{"formula": "KAg5F8", "sg": "P1", "xc": "r²SCAN", "⟨V_Bader⟩(K) [Å3]": 19.0, "⟨V_Bader⟩(Ag) [Å3]": 17.2, "⟨V_Bader⟩(F) [Å3]": 13.4}
{"formula": "TlCaO₂Br", "sg": "P2₁/m, #11", "xc": "r²SCAN", "electron effective mass [m0]": 0.57}